Calculated properties

With DFT (PBE), we obtain for PtCoGeSi [No. 31] a density ρ of 10.29 g/cm3, an average distance from each atom to its closest neighbor of 2.400 Å, a cell parameter a of 3.508 Å, a length of lattice vector b of 5.412 Å, a lattice parameter c of 6.033 Å and an avg. NN distance at the Co site (10 neighbors) of 2.626 Å. With DFT (PBE), we obtain for Mg4SeTe3 [No. 156] (+0.75% biaxial strain in the (0001) plane) a perpendicular strain ε⊥ along the (0001) normal of -0.647 %. With PET-OMat-S (machine-learned potential), we obtain for TiMoCo2 [Cmmm] a Hill-averaged shear modulus GH of 59.61 GPa, a Young's modulus E in the Hill approximation of 162.9 GPa, a Hill-averaged Poisson ratio of 0.366, a polycrystalline longitudinal elastic wave velocity vl of 5.805 km/s, an isotropic aggregate VS of 2.666 km/s and a Debye temperature derived from elastic moduli of 380.8 K. With PET-OMat-S (machine-learned potential), we obtain for Ca3Cu2FeO6 [No. 123] (+1.5% biaxial strain in the (001) plane) a strain energy of 5.771 meV atom⁻¹ and a mean biaxial stress (tension positive) of 5.040 GPa. Calculations on HfGeO4 [No. 88] with DFT (PBE) (remark: without LO-TO splitting) yield a maximum zone-center phonon frequency (no LO-TO splitting) of 749 1/cm. With DFT (PBEsol), we obtain for MnFeNi6 [No. 123] a magnetization M of 1.23 μB/atom. Calculations on ZnF2 [Fm-3m] with HSE06+SOC yield a calculated Eg (direct) of 6.535 eV. Experiment gives ZnF2 (P42/mnm) a band gap of 7.0 eV. With DFT (PBE), we obtain for ScGaO3 [No. 148] a cell volume per atom of 11.0 Å3/atom. With rVV10, we obtain for SnGe [No. 186] (remark: doubtful: it includes the strain energy of another functional's geometry) a formation energy from the elements of 0.07 eV atom⁻¹. Calculations on InGaSb2 [P3m1] with rev-vdW-DF2 yield a formation energy from the elements of -0.06 eV atom⁻¹. Calculations on lanarkite-type Pb2MoO5 (-1% uniaxial strain along [010]) with LAK yield an average electron effective mass of 1.02 m_e. Calculations on HfTe2 [P-3m1] (-3% uniaxial strain along [1-100]) with r2SCAN+rVV10 (remark: without LO-TO splitting) yield a maximum zone-center phonon frequency (no LO-TO splitting) of 185 1/cm. Calculations on Fe3ZnC [Pm-3m] with DFT (r2SCAN) yield a magnetization M of 1.32 μB/atom. With DFT (PBEsol), we obtain for Pt5NiGe3Si [No. 38] (-3% uniaxial strain along [100], other dimensions held) a calculated band gap of 0.00 eV. Calculations on Hf5TaN6 [No. 10] with PW91 yield a density of electronic states g(E) within roughly 0.4 eV on either side of the Fermi level of 0.305 states/eV per atom. Calculations on hexagonal La2O3 [P-3m1] with DFT (PBE) yield a bulk modulus of 115 GPa. Experimentally, La2O3 (P-3m1) has a bulk modulus of 113 GPa (A-type hexagonal). With CHGNet 0.3.0 (machine-learned potential), we obtain for Sr2TiMnO6 [No. 123] (remark: not the ground state) a bulk modulus of 135 GPa. Calculations on Sc2AlN3 [No. 164] with GW (G₀W₀@PBE) yield a calculated Eg (direct) of 3.006 eV. With DFT (PBE), we obtain for Ga3NPAs [No. 156] (+2.4% biaxial strain in the (11-20) plane) a density of electronic states g(E) within roughly 0.2 eV on either side of the Fermi level of 0.089 states/eV per atom, a strain energy of 9.410 meV atom⁻¹ and a mean biaxial stress (tension positive) of 3.246 GPa. Calculations on RbAu3S2 [No. 12] with DFT (PBE) yield an average electron effective mass of 0.37 m_e. Calculations on PbAlGeH [P3m1] with DFT (LDA) yield a cell volume per atom of 17.7 Å3/atom. With DFT (LDA), we obtain for Ga4TeSe2S [No. 156] (-0.5% uniaxial strain along [11-20]) (remark: doubtful: the gap is so narrow that the bands may be crossed or inverted) a calculated Eg (direct) of 0.136 eV. With DFT (PBEsol), we obtain for GaAlN2 [No. 160] (-0.75% uniaxial strain along [11-20]) an εs of 9.3. With PET-MAD-S 1.6+D3(BJ) (machine-learned potential), we obtain for In2Ga2S2TeSe [No. 157] a formation energy from the elements of -0.61 eV atom⁻¹.